Simulation summary

At the r2SCAN level, an Er substitutional on Si in 4H-silicon carbide (4H polytype, quasicubic silicon site, -1 charge state) shows an off-center displacement of Er of 0.05 Å.